Within r²SCAN+rVV10, orthorhombic Pca2₁ HfO₂ ((001) film at -3% biaxial strain) (remark: not checked against measurements) is found to have a lattice constant a of 5.074 Å, a lattice constant b of 4.868 Å and a lattice constant c of 5.147 Å.
the reaction PF* → F* + P* on Si-terminated PtSi(011) (axes b < a < c) was studied in harmonic transition-state theory on r²SCAN+rVV10//rev-vdW-DF2 (remark: the same calculation in rev-vdW-DF2 missed its lab check on barriers), where its log10 of the forward rate constant in s⁻¹ (200 °C) equals 8.4, its log10 of the forward rate constant in s⁻¹ (300 °C) equals 9.1, its log10 of the forward rate constant in s⁻¹ (400 °C) equals 9.6 and its log10 of the backward rate constant in s⁻¹ (300 °C, per site at unit coverages) equals -3.1.
the gas-phase reaction Si(NCO)4 → Si(NCO)3 + NCO was studied in ωB97M-V//PBE0-D3(BJ) (remark: not checked against measurements), where its bond dissociation enthalpy at 298 K equals 521.1 kJ/mol, its Gibbs energy of reaction at 298 K and 1 bar equals 469 kJ/mol, its Gibbs energy of reaction at 500 K and 1 bar equals 432 kJ/mol and its Gibbs energy of reaction at 700 K and 1 bar equals 393 kJ/mol.
Within PBEsol on r²SCAN geometries, interstitially incorporated Mo in amorphous GeO₂ (charge +2, Fermi level at mid-gap, mean over cells' lowest sites) (remark: not checked against measurements; a learned potential made the glass) is found to have a solution energy (against bulk Mo) of -0.56 eV and a solution energy (against a free Mo atom) of -7.68 eV.
Within r2SCAN meta-GGA, an O atom (bonded to 4 Zn; 3.28 Å from the defect) at an O vacancy (charge 0; the missing O was bonded to 4 Zn; nearest metals Zn at 1.5 Å, Zn at 1.5 Å, Zn at 1.8 Å, Ga at 2.9 Å and Zn at 3.0 Å) in non-crystalline Ga-Zn oxide of metal composition Ga:Zn = 1:2 (remark: not checked against measurements; a learned potential made the glass; with the core hole its sign may differ) is found to have an initial-state O 1s binding-energy shift (relative to its element's mean in the defect-free film) of -0.53 eV and an initial-state O 1s binding-energy shift (relative to the same atom without the defect) of -0.13 eV.
the reaction Al(acac)(CH3)2* → Al(acac)(CH3)* + CH3* on Al-terminated RuAl(100) (acac: acetylacetonate) was studied in optB88-vdW//rev-vdW-DF2 (remark: the same calculation in rev-vdW-DF2 missed its lab check; no saddle, as the path falls straight to the products), where its energy of the proposed path's top above the adsorbed reactant equals 0.50 eV and its energy of the proposed path's top relative to the gas-phase reactant equals -2.32 eV.
anatase TiO₂ co-doped with 2 Ga and 1 Mo on Ti sites per 8 formula units (lowest arrangement found, stress-free, space group Cm, the ideal anatase cell's axes a ≤ b) was studied in DFT-LDA (remark: not checked against measurements; includes local shifts around the defects), where its mean polar displacement of Ti along a equals 0.000 Å, its mean polar displacement of Ti along b equals 0.008 Å, its mean polar displacement of Ti along c equals 0.023 Å and its ionic polarization from formal charges equals 2.0 μC/cm².
(cyclopentadienyl)tris(dimethylamido)hafnium adsorbed on a full inhibitor layer of butanal (bound by butanal → C4H7O* + ½ H2; 4.0 per nm²) on clean W(110) (1.48 nm² cell) was studied in r²SCAN+rVV10 (remark: not checked against measurements), where its molecular adsorption energy (negative if bound) equals -0.70 eV.
Within rev-vdW-DF2//r²SCAN+rVV10, NbF5 adsorbed on α-cristobalite SiO2(101) with 4.9 single silanols per nm² (coverage 0.61 per nm², intact) (remark: the same calculation in r2SCAN+rVV10 missed its lab check; counts from the monomer, though the vapour can be largely dimers) is found to have an adsorption energy (negative if bound) of -1.04 eV.
Within RPBE//rev-vdW-DF2, SiH₃N(CH₃)₂_ads → SiH₂N(CH₃)₂_ads + H_ads on silicon-terminated tetragonal MoSi₂(112) (remark: not checked against measurements) is found to have a reaction energy (each species adsorbed separately) of -0.94 eV.
Within PW6B95-D3(BJ)//ωB97X-D3(BJ), an intermediate of the gas-phase ligand exchange HfF4 + BH3 → HfHF3 + BH2F (singlet, with both the old and the new bonds) (remark: not checked against measurements) is found to have an enthalpy at 298 K relative to the separated reactants of -74.6 kJ/mol.
The oxygen recoil atom in magnesium oxide (MgO) [Fm-3m] (bonded to 6 Mg, 184-atom cell at 0 K, kicked along [-0.24 -0.73 1], 37° from pointing at a bonded neighbour, on a line that passes 0.7 Å from the O atom 2.9 Å ahead) was studied in r²SCAN molecular dynamics (remark: this method missed its lab check in oxides; from the kinematics of one head-on collision with a free atom), where its minimum H ion energy to give the threshold recoil (for any lasting damage) equals 106 eV, its minimum He ion energy to give the threshold recoil (for any lasting damage) equals 37.0 eV, its minimum B ion energy to give the threshold recoil (for any lasting damage) equals 24.6 eV, its minimum F ion energy to give the threshold recoil (for any lasting damage) equals 23.9 eV, its minimum Ar ion energy to give the threshold recoil (for any lasting damage) equals 29.0 eV and its minimum As ion energy to give the threshold recoil (for any lasting damage) equals 40.9 eV.
Within HISS + transition-state theory with r²SCAN prefactors, an O vacancy in amorphous InGaZnO4 of low density (5.24 g/cm³) (168-atom sample no. 6) (remark: a learned potential made the glass; not checked against measurements; corrected for the glass's own relaxation) is found to have a log10 of the defect's diffusivity in cm²/s (charge +2, at 100 °C) of -27.3, a log10 of the defect's diffusivity in cm²/s (charge +2, at 200 °C) of -21.4, a log10 of the defect's diffusivity in cm²/s (charge +2, at 300 °C) of -17.5 and a log10 of the defect's diffusivity in cm²/s (charge +2, at 400 °C) of -14.8.
Within RPBE//rev-vdW-DF2, RhCl2 adsorbed on Rh(111) (remark: the same calculation in rev-vdW-DF2 missed its lab check) is found to have a formation energy (against Rh(s), HCl(g) and H2(g)) of -0.38 eV.
Hf(NO3)4 adsorbed on a full inhibitor layer of acetic acid (bound by AcOH + NH2* → C2H3O2* + NH3; 4.3 per nm²) on amorphous Si₃N₄, surface groups: 4.3 NH₂/nm² + 4.3 NH/nm² (1.16 nm² cell, gas at 10 Pa) was studied in transition-state theory on r²SCAN+rVV10 (remark: not checked against measurements; one patch of a glass that a learned potential made; the slab has a lower form; with estimated vibrations), where its log10 of the equilibrium fractional coverage by the intact molecule, ignoring reactions (250 °C) equals -4.3.
the cleavage by aqueous HF₂⁻ of the Si–O bond in the PSG cluster model SiF₃-OPO(OH)₂ (3 further explicit waters, etchant at 1 mol/L, an alternative to the lowest path found, associative path) was studied in PBE0-D3(BJ)/SMD//B3LYP-D4 (remark: this method missed its lab check), where its Gibbs energy barrier at 25 °C (largest rise from the reactants or any minimum reached first) equals 31.4 kJ/mol.